Calculated properties

With r2SCAN+rVV10//rev-vdW-DF2, we obtain for *HCOOH → *COOH + *H on CO*-precovered Mo(321), 9.0 CO* nm⁻² (1.11 nm² cell) (remark: the same calculation in rev-vdW-DF2 missed its lab check on clean surfaces' barriers; the surface itself rearranges; the layer has a lower arrangement that the search missed; the layer rearranges into a higher form than its reference, and a lower one may exist; the search may have missed a lower arrangement of the layer) an E$_{TS}$ − E$_{IS}$, with the adsorbed reactant as initial state of 0.59 eV.
Calculations on the reaction Ru(CH3CH)Cp(CO)2* → RuCp(CO)2* + CH3CH* on Ru(10-11) with optB88-vdW//rev-vdW-DF2 (remark: the same calculation in rev-vdW-DF2 missed its lab check; an adsorbate's ring lies on the surface, and has nearly left its metal; a lower path, on which other bonds change too, may exist) yield an E$_{TS}$ − E$_{IS}$, with the adsorbed reactant as initial state of 0.24 eV.
Calculations on the reaction Al(Me-amd)(CH3)2* → Al(CH3)2* + Me-amd* on Al-terminated NiAl(100) (Me-amd: N,N'-dimethylacetamidinate) with r2SCAN+rVV10//rev-vdW-DF2 (remark: the same calculation in rev-vdW-DF2 missed its lab check; the barrier may be far too high, as the path may not begin at the reactant's lowest pose) yield an E$_{TS}$ − E$_{IS}$, with the adsorbed reactant as initial state of 0.88 eV and an E$_{TS}$ relative to the gas-phase reactant of -2.46 eV.
Calculations on dissociation of adsorbed AlHCl₂ into AlCl₂* and H* on Al-terminated Ni₂Al₃(101̄1) with rev-vdW-DF2 (remark: this method missed its lab check) yield an E$_{TS}$ − E$_{IS}$, with the adsorbed reactant as initial state of 0.50 eV and an E$_{TS}$ relative to the gas-phase reactant of -1.89 eV.
Calculations on the reaction Si3H8* → SiH3SiHSiH3* + H* on Co/Si-terminated CoSi(100) precovered with 8.5 Cl per nm² (1.17 nm² cell) with r2SCAN+rVV10//rev-vdW-DF2 (remark: the same calculation in rev-vdW-DF2 missed its lab check on clean surfaces' barriers; the surface itself rearranges; it may split as it lands; the layer rearranges into a higher form than its reference, and a lower one may exist; the barrier may be too low, as DFT didn't follow the whole path; the slab's lower magnetic state isn't used) yield an E$_{TS}$ − E$_{IS}$, with the adsorbed reactant as initial state of 1.28 eV.
Calculations on the reaction Ir(C2H4)2(Cp)* → Ir(C2H4)(Cp)* + C2H4* on Ir(211) precovered with 7.7 CO per nm² (1.82 nm² cell) with r2SCAN+rVV10//rev-vdW-DF2 (remark: the same calculation in rev-vdW-DF2 missed its lab check on clean surfaces' barriers) yield an E$_{TS}$ − E$_{IS}$, with the adsorbed reactant as initial state of 0.09 eV.
Calculations on the reaction ScCp2Cl* → ScCp2* + Cl* on Sc/Si-terminated ScSi(010) (axes c < a < b) with RPBE//rev-vdW-DF2 yield an E$_{TS}$ − E$_{IS}$, with the adsorbed reactant as initial state of 0.20 eV and an E$_{TS}$ relative to the gas-phase reactant of -0.46 eV.
Calculations on the surface reaction Si$_3$H$_8$* → SiH$_3$SiHSiH$_3$* + H* over MnP-structured RhSi(011), Si-terminated, axes b < a < c, with a preadsorbed F density of 10.1 per nm² (1.58 nm² cell) with r2SCAN+rVV10//rev-vdW-DF2 (remark: the same calculation in rev-vdW-DF2 missed its lab check on clean surfaces' barriers; the surface itself rearranges; the layer rearranges into a lower form than its reference; the layer has a lower arrangement that the search missed; counts from the reactant's rearranged layer; the top may be too high, as its layer is in a higher form than the reactant's; may include a further rebuilding of the surface; DFT didn't follow the whole path) yield an E$_{TS}$ − E$_{IS}$, with the adsorbed reactant as initial state of 0.15 eV.
With rev-vdW-DF2, we obtain for the surface reaction Al(CH$_3$)$_2$BrCl* → Al(CH$_3$)$_2$Br* + Cl* on aluminum-terminated D023-ZrAl$_3$(110) (remark: this method missed its lab check) an E$_{TS}$ − E$_{IS}$, with the adsorbed reactant as initial state of 0.47 eV.
With r2SCAN+rVV10//rev-vdW-DF2, we obtain for *SiHF$_2$ → *SiHF + *F on the Co/Si-terminated CoSi$_2$(110) facet (remark: the same calculation in rev-vdW-DF2 missed its lab check) an E$_{TS}$ − E$_{IS}$, with the adsorbed reactant as initial state of 0.77 eV.
With rev-vdW-DF2, we obtain for *CHCCH → *CHCC + *H on the Al/Ru-terminated RuAl(110) facet (remark: this method missed its lab check) an E$_{TS}$ − E$_{IS}$, with the adsorbed reactant as initial state of 0.60 eV.
With r2SCAN+rVV10//rev-vdW-DF2, we obtain for the reaction SiH3CH3* → CH3* + SiH3* on Ni/Si-terminated NiSi(111) precovered with 1.3 iPr-amd per nm² (1.54 nm² cell, iPr-amd: N,N'-diisopropylacetamidinate) (remark: the same calculation in rev-vdW-DF2 missed its lab check on clean surfaces' barriers; an adsorbed state may be short-lived; only an estimate, as no saddle converged) an E$_{TS}$ − E$_{IS}$, with the adsorbed reactant as initial state of 1.08 eV.